Pb3Si2C (I-4m2, tetragonal), (100) surface plane, thickness t = 4.1 Å | r2SCAN+rVV10 | WF 4.7 eV